Simulation summary

Crystal & Space group & System & Functional & Remark & Static ε$_r$ & experimental value \\
\hline
tetragonal scheelite BiVO4 & I41/a & +2% uniaxial strain along [001], other dimensions held & r2SCAN+D3(BJ) & - & 103 & unstrained BiVO4 (C2/c): static permittivity = 68 (ceramic, microwave frequency) \\
Ti$_3$Si$_4$C$_7$ & R3m & - & PBEsol & doubtful & 19 & - \\
LaY$_2$LuO$_6$ & P3m1 & (0001) biaxial strain, ε = -1% & r2SCAN & - & 20 & - \\
Y$_2$CN$_2$O$_2$ & P$\bar{3}$m1 & +2.25% shear deformation between [11$\bar{2}$0] and [1$\bar{1}$00] & r2SCAN & - & 11 & - \\
LiTiPdAl & F-43m & - & PBEsol & doubtful & 32 & - \\
brownmillerite-type Sr$_2$In$_2$O$_5$ & - & (100) biaxial strain, ε = -1.2% & r2SCAN & - & 13 & - \\
NaLaLi2Cl6 & R3 & - & r2SCAN & - & 9 & - \\
magnesium orthosilicate (Mg$_2$SiO$_4$) & P$\bar{3}$m1 & - & r2SCAN+D3(BJ) & - & 7 & Mg2SiO4 (forsterite, Pnma): static permittivity = 6.2 (at 1 MHz) \\
RbK2NaBr4 & P2/m & - & r2SCAN+D3(BJ)-ATM & - & 6 & - \\
AcKSe$_2$ & R$\bar{3}$m & - & r2SCAN & - & 11 & - \\
ordered Cs$_{1.5}$Rb$_{0.5}$LiP & Pm & -1.5% uniaxial strain along [100] & r2SCAN & - & 14 & - \\
Cs$_2$SICl$_3$Br$_2$ & Fmm2 & - & PBEsol & - & 11 & - \\